DFT results

| Formula | Symmetry | Case | Theory | Remark | Isotropic ¹⁷⁷Hf hyperfine coupling a [MHz] | Axial ¹⁷⁷Hf hyperfine coupling b (A∥ = a + 2b) [MHz] |
|---|---|---|---|---|---|---|
| monoclinic HfO2 | P21/c | Al on Hf's site next to La on Hf's site, charge -1, spin 1/2, about C1 symmetry, nucleus: Hf with 7 O at 2.02 to 2.30 Å, 3.59 Å from the atom with the most spin | DD-PBE0 on HSE06 geometries | this charge is never the stable one; the isotropic part lacks core polarization | -7.80 | 0.70 |